DFT results

We ran PET-OMat-S (machine-learned potential) on Pt₃AgRh₄ (P2/m, no. 10) and found that its lowest optical phonon frequency at Γ (imaginary shown as negative) is 73.80 cm-1.